Calculated properties

- CoHfNbSi2 in C2/m: r²SCAN net magnetic moment 0.00 μB per atom
- Co2Se2Y7 in Imm2: r²SCAN net magnetic moment 0.00 μB per atom
- AlAuEu in Pnma: r²SCAN net magnetic moment 0.00 μB per atom
- CoSb2Ti4 in I4/mcm: r²SCAN net magnetic moment 0.00 μB per atom